rev-vdW-DF2 run on Sn4SbAs3S2Te8 (Cm) finished: formation energy referenced to the P3̄m1 phases of Sn₂Sb₂STe₄ and Sn₂As₂STe₄ = 2.853 meV atom⁻¹